Simulation summary

crystal & symmetry & method & interband imaginary permittivity ε″ at 3 eV & interband imaginary permittivity ε″ at 5 eV \\
\hline
Pd2Pt8Cu & C2/m & r²SCAN & 11 & 4.7 \\
Sc6WTe2 & P-62m, No. 189 & r²SCAN & 11 & 8.3 \\
SrCu6Sb4 & P-6, No. 174 & r²SCAN & 17 & 6.7 \\
W3Ni3C & Fd-3m, No. 227 & r²SCAN & 19 & 11 \\